Computed values

Within rev-vdW-DF2 with HSE06 band edges, the point defect Au_i in ordered In0.25Al0.75P [P-43m] (atomically ordered alloy, each species in equilibrium with its pure elemental phase) (remark: a lower state may be missing; not checked against measurements) is found to have a midgap formation energy of 2.34 eV and a ground-state defect charge for E_F − E_V = E_g/2 of 1 e.
Within r2SCAN with HSE06 band edges, the point defect Cr_Dy in C-type Dy2O3 (site 8a, first shell 6 × O at 2.28 Å on average, μ_i = μ_i(elemental)) (remark: the guest's 4f shell is frozen; not checked against measurements) is found to have a midgap formation energy of 4.47 eV and a ground-state defect charge for E_F − E_V = E_g/2 of 0.00 e.
B on In's site in InAl3As4 [P-43m] (an ordered alloy, with the pure elements as reservoirs) was studied in HSE06 hybrid DFT (remark: not checked against measurements), where its midgap formation energy equals 1.68 eV, its ground-state defect charge for E_F − E_V = E_g/2 equals 0.00 e and its formation energy at the VBM for charge state 0 equals 1.68 eV.
Within rev-vdW-DF2 with HSE06 band edges, the point defect Mo_i in ordered Ga0.5Al0.5Sb [P-4m2] (atomically ordered alloy, each species in equilibrium with its pure elemental phase) (remark: a lower state may be missing; not checked against measurements) is found to have a midgap formation energy of 3.00 eV and a ground-state defect charge for E_F − E_V = E_g/2 of 0.00 e.
Within r2SCAN with HSE06 band edges, the point defect Br_N in YAl3N4 [Cm] (chemically ordered alloy, 2a site, 4 Al neighbors, mean bond length 2.02 Å, elemental reservoirs) (remark: a lower state may be missing; not converged with the cell's size; not checked against measurements) is found to have a midgap formation energy of 0.23 eV and a ground-state defect charge for E_F − E_V = E_g/2 of 2 e.
Interstitial Na in MgZnSe2 [P-4m2] (an ordered alloy, with the pure elements as reservoirs) was studied in HSE06 hybrid DFT (remark: a lower state may be missing; not checked against measurements), where its midgap formation energy equals -0.19 eV, its ground-state defect charge for E_F − E_V = E_g/2 equals 1 e and its formation energy at the VBM for charge state +1 equals -1.66 eV.
Au on Ge's site in cristobalite-like GeSe2 [I-42d] (with the pure elements as reservoirs) was studied in HSE06 hybrid DFT (remark: not checked against measurements), where its midgap formation energy equals 2.26 eV, its ground-state defect charge for E_F − E_V = E_g/2 equals -1 e, its formation energy at the VBM for charge state +2 equals 1.96 eV, its formation energy at the VBM for charge state +1 equals 2.29 eV, its formation energy at the VBM for charge state -1 equals 3.48 eV and its formation energy at the VBM for charge state -2 equals 5.22 eV.
Within r2SCAN with HSE06 band edges, the point defect Pd_Mg in ordered Mg0.125Zn0.875Se [F-43m] (atomically ordered alloy, each species in equilibrium with its pure elemental phase) (remark: not checked against measurements) is found to have a midgap formation energy of 3.69 eV and a ground-state defect charge for E_F − E_V = E_g/2 of 0.00 e.